Formula & Case & Method & Remark & Result \\
\hline
the reaction Hf(NH3)F4* → HfF4* + NH3* on Hf/N-terminated HfN(100) & - & RPBE//rev-vdW-DF2 & - & forward barrier E$_a$,fwd, referenced to the adsorbed reactant 0.85 eV \\
surface reaction HCOOH* → CHOH* + O* over Rh(111) in the presence of 1.9 adsorbed acac groups per nm² & 1.57 nm² cell, acac: acetylacetonate & optB88-vdW//rev-vdW-DF2 & the same calculation in rev-vdW-DF2 missed its lab check on clean surfaces' barriers; the barrier may be too high, as the path starts above the reactants' lowest state & forward barrier E$_a$,fwd, referenced to the adsorbed reactant 1.14 eV; E$_{TS}$ − E(separately adsorbed products) 0.88 eV; TS energy vs. gas-phase reactant 0.26 eV \\
loss of one F atom from adsorbed MoF$_5$ to the Mo(110) surface, leaving MoF$_4$* and F*, at a CO precoverage of 10.7 per nm² & 1.12 nm² cell & r2SCAN+rVV10//rev-vdW-DF2 & the same calculation in rev-vdW-DF2 missed its lab check on clean surfaces' barriers & forward barrier E$_a$,fwd, referenced to the adsorbed reactant 0.40 eV \\
the reaction Ni(CH2CHCH2)2* → Ni(CH2CHCH2)(CH2CHCH)* + H* on Ni/Si-terminated NiSi(111) precovered with 5.2 Cl per nm² & 1.16 nm² cell & optB88-vdW//rev-vdW-DF2 & the same calculation in rev-vdW-DF2 missed its lab check on clean surfaces' barriers; the layer rearranges into a higher form than its reference, and a lower one may exist; the barrier may be too high, as the path starts above the reactants' lowest state; the search may have missed a lower arrangement of the layer & forward barrier E$_a$,fwd, referenced to the adsorbed reactant 1.27 eV \\
transfer of H from adsorbed Ir(Me-amd)(CO)$_2$ to the surface, giving Ir(CH$_3$NC(CH$_3$)NCH$_2$)(CO)$_2$* and H*, on Ir(111) carrying 7.4 O per nm² & 1.61 nm² cell, Me-amd: N,N'-dimethylacetamidinate & RPBE//rev-vdW-DF2 & the reactant is unbound in this method, so this means little & forward barrier E$_a$,fwd, referenced to the adsorbed reactant 0.20 eV \\
I transfer from adsorbed SiI$_3$N(CH$_3$)$_2$ to the Mo/Si-terminated tetragonal MoSi$_2$(110) surface to give SiI$_2$N(CH$_3$)$_2$* and I* & - & optB88-vdW//rev-vdW-DF2 & the same calculation in rev-vdW-DF2 missed its lab check; only an estimate, as no saddle converged; further bonds break past the saddle & forward barrier E$_a$,fwd, referenced to the adsorbed reactant 0.10 eV; TS energy vs. gas-phase reactant -2.81 eV \\
the reaction SiHCl3* → SiCl3* + H* on Si-terminated tetragonal WSi2(112) precovered with 4.0 N(CH3)2 per nm² & 1.24 nm² cell & RPBE//rev-vdW-DF2 & the barrier may be too low, as DFT didn't follow the whole path; the reactant is unbound in this method, so this means little & forward barrier E$_a$,fwd, referenced to the adsorbed reactant 1.35 eV \\
reaction Ni(tmeda)Cl2* → NiCl2* + tmeda* on Al/Ni-terminated NiAl(110) precovered with 5.5 C2H5 per nm² & 1.64 nm² cell, tmeda: tetramethylethylenediamine & optB88-vdW//rev-vdW-DF2 & the same calculation in rev-vdW-DF2 missed its lab check on clean surfaces' barriers; the layer has a lower arrangement that the search missed; the search may have missed a lower arrangement of the layer; DFT didn't follow the whole path & forward barrier E$_a$,fwd, referenced to the adsorbed reactant 0.72 eV \\
the reaction AlH3(N(CH3)3)* → AlH3* + N(CH3)3* on Al-terminated θ-CuAl2(001) precovered with 1.1 hfac per nm² & 1.83 nm² cell, hfac: hexafluoroacetylacetonate & r2SCAN+rVV10//rev-vdW-DF2 & the same calculation in rev-vdW-DF2 missed its lab check on clean surfaces' barriers; the saddle has no imaginary mode on a rigid slab & forward barrier E$_a$,fwd, referenced to the adsorbed reactant 1.24 eV; TS energy vs. gas-phase reactant -0.95 eV \\
reaction Ru(Me-amd)2(CO)2* → Ru(Me-amd)(CO)2* + Me-amd* on Ru(10-15) precovered with 17.7 Si per nm² & 1.69 nm² cell, Me-amd: N,N'-dimethylacetamidinate & r2SCAN+rVV10//rev-vdW-DF2 & the same calculation in rev-vdW-DF2 missed its lab check on clean surfaces' barriers; the surface itself rearranges; the layer is metastable; DFT didn't follow the whole path & forward barrier E$_a$,fwd, referenced to the adsorbed reactant 0.19 eV; TS energy vs. gas-phase reactant -2.77 eV \\
the reaction SiH3* → SiH2* + H* on Si-terminated IrSi(011) (axes b < a < c) precovered with 15.3 Si per nm² & 1.57 nm² cell & RPBE//rev-vdW-DF2 & the layer is metastable & forward barrier E$_a$,fwd, referenced to the adsorbed reactant 0.91 eV \\
reaction Zr(CH3O)(MeCp)2(CH3)* → Zr(CH3O)(MeCp)(CH3)* + (MeCp)* on Si-terminated ZrSi2(021) (axes c < a < b) & - & rev-vdW-DF2 & this method missed its lab check; the saddle is mainly another motion than the bond's breaking & forward barrier E$_a$,fwd, referenced to the adsorbed reactant 1.77 eV; TS energy vs. gas-phase reactant 0.35 eV \\
the reaction RuH2(PF3)2* → RuH2(PF3)* + PF3* on Al/Ru-terminated RuAl(110) & - & rev-vdW-DF2 & this method missed its lab check; a bond is so stretched that an adsorbate may be little more than its pieces; a ligand is bound by another atom than usual & forward barrier E$_a$,fwd, referenced to the adsorbed reactant 0.03 eV \\
the reaction HBr* → Br* + H* on Si-terminated Mo3Si(110) precovered with 7.4 Br per nm² & 1.35 nm² cell & RPBE//rev-vdW-DF2 & the layer rearranges into a higher form than its reference, and a lower one may exist & forward barrier E$_a$,fwd, referenced to the adsorbed reactant 1.53 eV; E$_{TS}$ − E(separately adsorbed products) 1.02 eV; TS energy vs. gas-phase reactant 1.59 eV \\
surface reaction HfI$_4$(a) → HfI$_3$(a) + I(a) on the Si termination of HfSi(210) (unit cell axes b < c < a) & - & optB88-vdW//rev-vdW-DF2 & the same calculation in rev-vdW-DF2 missed its lab check & forward barrier E$_a$,fwd, referenced to the adsorbed reactant 0.19 eV; TS energy vs. gas-phase reactant -3.20 eV \\
reaction Al(hfac)(CH3)2* → Al(hfac)(CH3)* + CH3* on Al/Cu-terminated η2-CuAl(001) (axes b < c < a) & hfac: hexafluoroacetylacetonate & rev-vdW-DF2 & this method missed its lab check & forward barrier E$_a$,fwd, referenced to the adsorbed reactant 0.58 eV; TS energy vs. gas-phase reactant -2.19 eV \\
the reaction CH3I* → CH3* + I* on Sc/Si-terminated ScSi(010) (axes c < a < b) & - & optB88-vdW//rev-vdW-DF2 & the same calculation in rev-vdW-DF2 missed its lab check & forward barrier E$_a$,fwd, referenced to the adsorbed reactant 0.07 eV; TS energy vs. gas-phase reactant -0.89 eV \\
the reaction CH* → C* + H* on Al-terminated Al3Ti(110) precovered with 10.7 C per nm² & 1.4 nm² cell & rev-vdW-DF2 & this method missed its lab check on clean surfaces' barriers; the surface itself rearranges; the layer rearranges into a lower form than its reference; an adsorbed state may be short-lived; the layer has a lower arrangement that the search missed; counts from the reactant's rearranged layer; may include a further rebuilding of the surface & forward barrier E$_a$,fwd, referenced to the adsorbed reactant 1.36 eV \\
SiHCl$_3$* dissociation into SiCl$_3$* and H* on Si-terminated TaSi$_2$(10$\bar{1}$2) with 17.7 preadsorbed Ta atoms per nm² & 1.53 nm² cell & rev-vdW-DF2 & this method missed its lab check on clean surfaces' barriers; an adsorbed state may be short-lived; it may split as it lands; the layer has a lower arrangement that the search missed; the surface itself rearranges; the path may rise further; only an estimate, as no saddle converged & forward barrier E$_a$,fwd, referenced to the adsorbed reactant 0.28 eV \\
reaction cyclo[C(CH2CH3)(Si)CHCHCHCH]* → (EtCp)* + Si* on Co/Si-terminated CoSi2(110) & - & optB88-vdW//rev-vdW-DF2 & the same calculation in rev-vdW-DF2 missed its lab check & forward barrier E$_a$,fwd, referenced to the adsorbed reactant 0.62 eV \\
decomposition of CoH(PF$_3$)$_4$* to Co(PF$_3$)$_4$* + H* over Co/Si-terminated CoSi(100) in the presence of coadsorbed CH$_3$ (5.1 nm⁻²) & 1.56 nm² cell & RPBE//rev-vdW-DF2 & it may split as it lands; the barrier may be too high, as the path starts above the reactants' lowest state; the reactant is unbound in this method, so this means little & forward barrier E$_a$,fwd, referenced to the adsorbed reactant 1.81 eV \\
*CH$_2$CHCH → *CHCHCH + *H on Ni$_2$Al$_3$(10$\bar{1}$1) (Al-terminated) & - & RPBE//rev-vdW-DF2 & - & forward barrier E$_a$,fwd, referenced to the adsorbed reactant 1.21 eV \\
bond-breaking step SiH$_2$OCH(CH$_3$)$_2$* → CH$_3$CH(CH$_3$)O* + SiH$_2$* on C54-TiSi$_2$(131) (a < b < c) terminated in Si/Ti & - & optB88-vdW//rev-vdW-DF2 & the same calculation in rev-vdW-DF2 missed its lab check & forward barrier E$_a$,fwd, referenced to the adsorbed reactant 0.22 eV \\
the reaction Zr(CH3)2Cp2* → Zr(CH3)2(Cp)* + (Cp)* on Al-terminated D023-ZrAl3(110) & - & RPBE//rev-vdW-DF2 & the barrier may be far too high, as the path may not begin at the reactant's lowest pose; the saddle is mainly another motion than the bond's breaking; the reactant is unbound in this method, so this means little & forward barrier E$_a$,fwd, referenced to the adsorbed reactant 1.72 eV \\
CH$_3$CHI(a) → CH$_2$CHI(a) + H(a) on the Cu(111) facet & - & RPBE//rev-vdW-DF2 & only an estimate, as no saddle converged; further bonds break past the saddle & forward barrier E$_a$,fwd, referenced to the adsorbed reactant 1.56 eV \\
*SiI$_2$CH$_3$ → *CH$_3$ + *SiI$_2$ on the Si-terminated (110) facet of Mo$_5$Si$_3$ & - & RPBE//rev-vdW-DF2 & - & forward barrier E$_a$,fwd, referenced to the adsorbed reactant 1.09 eV \\
CH$_3$C(CH)(CH$_3$)NH$_2$(a) → CH$_3$C(C)(CH$_3$)NH$_2$(a) + H(a) on the W(110) facet & - & r2SCAN+rVV10//rev-vdW-DF2 & the same calculation in rev-vdW-DF2 missed its lab check & forward barrier E$_a$,fwd, referenced to the adsorbed reactant 0.24 eV \\
reaction Si2Cl6* → 2 SiCl3* on Si-terminated PtSi(011) (axes b < a < c) precovered with 3.8 CH3 per nm² & 1.58 nm² cell & rev-vdW-DF2 & this method missed its lab check on clean surfaces' barriers; the path may rise further; only an estimate, as no saddle converged; further bonds break past the saddle & forward barrier E$_a$,fwd, referenced to the adsorbed reactant 0.49 eV; TS energy vs. gas-phase reactant -0.09 eV \\
the reaction HCl* → Cl* + H* on Ni-terminated δ-Ni2Si(100) (axes b < a < c) precovered with 3.8 SiCl per nm² & 1.05 nm² cell & optB88-vdW//rev-vdW-DF2 & the same calculation in rev-vdW-DF2 missed its lab check on clean surfaces' barriers & forward barrier E$_a$,fwd, referenced to the adsorbed reactant 0.13 eV; E$_{TS}$ − E(separately adsorbed products) 0.77 eV \\